First-principles data

bare Mo(110), reaction [C2H3O]* + Ru(EtCp)2 → EtCp* + [C2H3O]Ru(EtCp)* (Ru(EtCp)2 = bis(ethylcyclopentadienyl)ruthenium) at a full inhibitor layer of acetic acid (bound by AcOH → C2H3O* + O* + ½ H2; 3.9 per nm²), 1.54 nm² cell
functional: rev-vdW-DF2//r²SCAN+rVV10
remark: not checked against measurements; a product has no bond to the surface, and might desorb
reaction energy to the adsorbed products, relative to the separated reactants: 1.43 eV

reaction Ni(CH2CHCH2)(Cp)* + H* → Ni(CH2CHCH2)* + CpH* on Ni/Si-terminated NiSi(010) (axes b < a < c)
functional: optB88-vdW//rev-vdW-DF2
remark: this method puts whole depositions too far uphill
reaction energy at infinite separation of the adsorbed species: -2.15 eV